Simulation summary

crystal	space group	functional	ΔEf [eV/atom]
Zr3SeS2	R32	GGA-PBEsol	-1.7